Calculated properties

ZnGeO3 (space group P21/m) | r2SCAN+D3(BJ) | formation energy from the elements -1.76 eV/atom
MnB2GeO6 (space group R-3), spins ferromagnetic | PBEsol | formation energy from the elements -2.02 eV/atom
WTa8 (space group I4/mmm, no. 139) | RPA@r2SCAN | formation energy from the elements 0.00 eV/atom
V3TaHf2C4 (space group P-3m1, no. 164) | MACE-MPA-0 (machine-learned potential) | formation energy from the elements -0.44 eV/atom